We ran HSE06 on triclinic ZrTa3Pt2Ge4 (P-1) (remark: doubtful: it includes the strain energy of another functional's geometry) and found that its formation enthalpy is -0.55 eV per atom. When LuInH4F2 (I4/mmm) is calculated with r2SCAN, the formation enthalpy is -1.22 eV per atom. We ran OFR2 on Bi4As3Se (Pm) and found that its formation enthalpy is -0.07 eV per atom. When rhombohedral Ga7P5Sb2 (R3m) is calculated with r2SCAN, the formation enthalpy is -0.36 eV per atom. When AgPd2Zn (Fm-3m) (started as Fm-3m) is calculated with r2SCAN+SOC, the formation enthalpy is -0.32 eV per atom. When NiMo (Pm-3m) is calculated with PET-OMat-S (machine-learned potential), the formation enthalpy is 0.29 eV per atom. When triclinic KRb3Li4Te4 (P-1) is calculated with r2SCAN+rVV10+SOC (remark: doubtful: it includes the strain energy of another functional's geometry), the formation enthalpy is -1.25 eV per atom. We ran PET-OMat-S (machine-learned potential) on monoclinic Rb2KNaCu2P2 (Pm) and found that its formation enthalpy is -0.30 eV per atom. When hexagonal ZrVS2Se2 (P-6m2) is calculated with r2SCAN+D3(BJ), the formation enthalpy is -1.12 eV per atom. When cubic TaNi2 (Fd-3m) is calculated with mBEEF, the formation enthalpy is -0.22 eV per atom. When TaSn2PtS8 (P3m1) is calculated with BEEF-vdW (remark: doubtful: it includes the strain energy of another functional's geometry), the formation enthalpy is -0.53 eV per atom. We ran rev-vdW-DF2 on monoclinic Ba2TeSeS2 (Pm) and found that its formation enthalpy is -1.44 eV per atom. When SnIBr2 (C2/m) is calculated with rev-vdW-DF2, the formation enthalpy is -0.77 eV per atom. When IrPtNi2Al4 (R-3m) is calculated with PET-OMat-S (machine-learned potential), the formation enthalpy is -0.80 eV per atom. When tetragonal CoRh6Pd (P4/mmm) is calculated with r2SCAN (remark: doubtful), the formation enthalpy is 0.07 eV per atom. We ran HSE06 on orthorhombic Rh5CoAl6 (Cmmm) and found that its formation enthalpy is -1.20 eV per atom.